DFT results

N1 W1 in Pm-3m, No. 221, S at a vacancy trap on the W sublattice, S next to 3 W and 3 N, host N displaced off the lattice sites, including the vacancy's formation, S taken from S2 gas, removed W referred to the pure element; r2SCAN+rVV10 on rescaled r2SCAN geometries (remark: not checked against measurements); solution energy without ZPE correction 2.65 eV; ZPE-corrected solution energy (ZPE from r2SCAN) 2.70 eV
an extra Ni atom in amorphous HfSiO4, charge -1, Fermi level at mid-gap, mean over cells' lowest sites; r²SCAN (remark: not checked against measurements; a learned potential made the glass); solution energy with bulk nickel as the reference state 3.59 eV; solution energy relative to a free Ni atom -1.00 eV
VSi2 in P6222, B trapped at a vacancy of Si, B next to 5 Si and 5 V, including the vacancy's formation, B taken from B2H6 with release of H2, removed Si referred to the pure element; RPBE on rescaled r2SCAN geometries (remark: not checked against measurements); solution energy without ZPE correction 1.42 eV; ZPE-corrected solution energy (ZPE from r2SCAN) 1.05 eV
N6 Ta5 in P6_3/mcm, No. 193, Re interstitial (Re_i); PBEsol on r2SCAN geometries (remark: not checked against measurements); E_sol(Re) vs. bulk Re 4.18 eV
Al3 Ru2 in I4/mmm, No. 139, Co atom occupying an Al lattice site (CoAl), the lowest of the inequivalent sites; r²SCAN (remark: not checked against measurements); solution energy of Co relative to bulk Co and bulk Al 1.76 eV
Mo1 Si2 in I4/mmm, No. 139, B at a vacancy trap on the Si sublattice, B next to 5 Si and 5 Mo, including the vacancy's formation, B taken from α-rhombohedral B, removed Si referred to the pure element; r²SCAN (remark: not checked against measurements; vacancy energies converge slowly with the cell's size in this crystal); solution energy without ZPE correction 1.64 eV
Al1 N2 Ti1 in I4_1/amd, No. 141, S at a vacancy trap on the Ti sublattice, S next to 2 N, one Al atom moved from its own site to a site of Ti, including the vacancy's formation, S taken from S2 gas, removed Ti referred to the pure element; r²SCAN (remark: not checked against measurements); solution energy without ZPE correction 6.41 eV; heat of solution with zero-point correction 6.47 eV
Ni1 Si1 in Pnma, No. 62, Sc atom occupying a Ni lattice site (ScNi); PBEsol on r2SCAN geometries (remark: not checked against measurements); solution energy of Sc relative to bulk Sc and bulk Ni 2.16 eV
amorphous Na2Si2O5, one He atom, at one cell's lowest site, centred 2.71 Å from the nearest atom of the undisturbed glass, closest contact He to Na 2.72 Å; PBE0-D3(BJ) on r2SCAN+rVV10 geometries (remark: not checked against measurements; a learned potential made the glass); energy of solution from the gas phase (negative if energetically favourable) -0.04 eV
Si2 Zr1 in Cmcm, No. 63, Mg interstitial (Mg_i); RPBE on r2SCAN geometries (remark: not checked against measurements); E_sol(Mg) vs. bulk Mg 3.26 eV
Pd2 Si1 in P-62m, No. 189, Cu atom occupying a Pd lattice site (CuPd), the lowest of the inequivalent sites, rich limits set by the pure elements or spontaneous vacancies, ignoring other compounds; PBEsol on r2SCAN geometries (remark: not checked against measurements); dissolution energy of Cu from bulk Cu (Pd-rich) 0.89 eV; dissolution energy of Cu from bulk Cu (Si-rich) -0.25 eV
Al2 Pt1 in Fm-3m, No. 225, B at a vacancy trap on the Al sublattice, B next to 3 Pt and 3 Al, including the vacancy's formation, B taken from B2H6 with release of H2, removed Al referred to the pure element; RPBE on rescaled r2SCAN geometries (remark: not checked against measurements); solution energy without ZPE correction 2.78 eV; ZPE-corrected solution energy (ZPE from r2SCAN) 2.41 eV